DFT results

* monoclinic Mg7Si4O14(OH)2 (space group C2): BLYP calculated min. direct gap 4.38 eV